MACE-MPA-0 (machine-learned potential) predicts that cubic Laves phase LaAl2 (space group Fd-3m) (remark: without LO-TO splitting) has an ω_max(Γ) of 279 cm-1.

Stillinger-Weber (force field) predicts that Cd7Se6Te (space group R3m, #160) (remark: without LO-TO splitting) has an ω_max(Γ) of 256 cm-1.

r2SCAN meta-GGA predicts that BaCaP (space group P4/nmm, #129) (remark: without LO-TO splitting) has an ω_max(Γ) of 242 cm-1.

PET-OMat-S (machine-learned potential) gives La3RhSe2 (space group I4/mmm, #139) (remark: without LO-TO splitting) an ω_max(Γ) of 161 cm-1.

GGA-PBEsol predicts that RbBrI6 (space group R-3m, #166) (remark: without LO-TO splitting) has an ω_max(Γ) of 189 cm-1.

MACE-MPA-0 (machine-learned potential) predicts that Co3CuAl2 (space group P3m1) (remark: without LO-TO splitting) has an ω_max(Γ) of 296 cm-1.

PET-OMat-S (machine-learned potential) gives Fe6IrSi (space group R-3m, #166) (remark: without LO-TO splitting) an ω_max(Γ) of 312 cm-1.

DFT-LDA gives Sc2CoIn (space group P4/mmm, #123) (remark: doubtful; without LO-TO splitting) an ω_max(Γ) of 261 cm-1.

MACE-MPA-0 (machine-learned potential) predicts that Sr2Ba2SiGe (space group Imma, #74) (remark: without LO-TO splitting) has an ω_max(Γ) of 229 cm-1.

GGA-PBEsol predicts that ScAl2N3 (space group Amm2, #38) (remark: without LO-TO splitting) has an ω_max(Γ) of 827 cm-1.

PET-MAD-S 1.6 (machine-learned potential) predicts that NaSnF2Br (space group P21/m) (remark: without LO-TO splitting) has an ω_max(Γ) of 415 cm-1.

MACE-MPA-0 (machine-learned potential) gives Ba8LaYS10 (space group P4, #75) (remark: without LO-TO splitting) an ω_max(Γ) of 206 cm-1.

GGA-PBEsol gives NaLiV2S4 (space group P-3m1, #164) (remark: without LO-TO splitting) an ω_max(Γ) of 461 cm-1.

HISS predicts that Nb2Mg (space group I4/mmm, #139) (remark: without LO-TO splitting) has an ω_max(Γ) of 292 cm-1.

PET-OMat-S (machine-learned potential) gives Hf3Zr3PtLi (space group R3, #146) (remark: without LO-TO splitting) an ω_max(Γ) of 379 cm-1.

GGA-PBEsol gives WCo2Cu (space group I4/mmm, #139) (remark: without LO-TO splitting) an ω_max(Γ) of 261 cm-1.

rev-vdW-DF2 gives BaNbP2 (space group R-3m, #166) (remark: without LO-TO splitting) an ω_max(Γ) of 329 cm-1.

r2SCAN meta-GGA predicts that AgBiS2 (space group P4mm, #99) (remark: without LO-TO splitting) has an ω_max(Γ) of 308 cm-1.

GGA-PBEsol predicts that Sc4AgNi2Hg (space group R-3m, #166) (remark: without LO-TO splitting) has an ω_max(Γ) of 235 cm-1.

BEEF-vdW predicts that NaRhS2 (space group R3m, #160) (remark: without LO-TO splitting) has an ω_max(Γ) of 308 cm-1.

GGA-PBEsol gives Cu6SnO8 (space group Fm-3m, #225) (remark: without LO-TO splitting) an ω_max(Γ) of 579 cm-1.

PET-OMat-S (machine-learned potential) gives In2ScB2N5 (space group R3m) (remark: without LO-TO splitting) an ω_max(Γ) of 1203 cm-1.

MACE-MPA-0 (machine-learned potential) gives WNb2Cr2N5 (space group Imm2) (remark: without LO-TO splitting) an ω_max(Γ) of 518 cm-1.

r2SCAN meta-GGA predicts that Mg3ZnSTe3 (space group R3m, #160) (remark: without LO-TO splitting) has an ω_max(Γ) of 299 cm-1.